First-principles data

[r²SCAN] WRh3 (space group No. 194), Na atom occupying a W lattice site (NaW), on 1 of 6 sublattice sites: D(E) averaged from about 0.4 eV below to about 0.4 eV above E_F = 0.705 states/eV per atom
[GGA-PBEsol] Ga5AlN3P3 (space group No. 8), neutral vacancy on the P sublattice (VP) (site 1 of 3), pure-element reservoirs, 36-atom supercell: E_form = 2.28 eV
[r²SCAN] C40 tantalum digermanide: compression modulus = 164 GPa
[MS-PBEl] Mg2Si (space group P-62m), neutral Mg-on-Si antisite (site 1 of 2), 54-atom cell: D(E) averaged from about 0.4 eV below to about 0.4 eV above E_F = 0.244 states/eV per atom
[r²SCAN] ordered Zr0.5Ti0.5Ge0.5Si1.5 (space group No. 20): length of lattice vector a = 5.007 angstrom, unit-cell edge length b = 8.558 angstrom, c lattice constant = 8.831 angstrom
[GGA-PBEsol] LaNiN (space group No. 131), Pd atom occupying a Ni lattice site (PdNi), Pd doping level: 12.5%: D(E) averaged from about 0.4 eV below to about 0.4 eV above E_F = 0.551 states/eV per atom
[MACE-MPA-0 (machine-learned potential)] ZrTa2WC4 (space group R3m), (11-20) surface, 4.7 Å film: surface energy = 2.76 J/m²
[HSEsol] La2ZnCrO6(11-20) surface (space group No. 148), 8.3 Å thick film: magnetization M = 0.20 Bohr magnetons per atom
[GGA-PBEsol] Hf5ZrC3N3 (space group No. 156), neutral C-on-N antisite (CN) (site 2 of 3), pure-element reservoirs, 36-atom supercell: E_form = 1.58 eV
[GGA-PBEsol] WPd2 (space group No. 71): D(E) averaged from about 0.2 eV below to about 0.2 eV above E_F = 0.572 states/eV per atom, ⟨v_F⟩ = 4.978 10⁵ m/s, G_H = 122.3 GPa, VRH-averaged elastic modulus E = 318.9 GPa, Poisson's ratio ν_H in the Hill approximation = 0.304, polycrystalline longitudinal sound velocity = 5.373 km/s
[EAM (force field)] Co3PdNi(11-20) surface (space group No. 160), 5.1 Å thick film: surface energy = 2.00 J/m²
[GGA-PBEsol] Sr2Cu3Al6 (space group P-62m), (10-10) surface, 13.4 Å film: E_vac − E_F = 3.06 eV
[HISS] Zn3PBrI2 (space group No. 6), Ge atom occupying a P lattice site (GeP), on 1 of 4 sublattice sites: calculated largest eigenvalue gap in the neighborhood of the Fermi level = 1.229 eV, calculated E_LUMO − E_HOMO = 0.874 eV, total spin moment per cell = 1 μ_B, largest local spin magnetic moment μ_spin = 0.211 μ_B
[AM05] Y9ZnGa2 (space group No. 65): D(E) averaged from about 0.4 eV below to about 0.4 eV above E_F = 1.238 states/eV per atom
[AM05] Sc3Si5 (space group No. 157), neutral vacancy on the Si sublattice (VSi) (3-fold site), simulation box of 24 atoms: D(E) averaged from about 0.4 eV below to about 0.4 eV above E_F = 0.415 states/eV per atom
[r2SCAN+D3(BJ)-ATM] Sr3IrO6 (space group No. 14) (remark: not the ground state): largest local spin magnetic moment μ_spin = 1.393 μ_B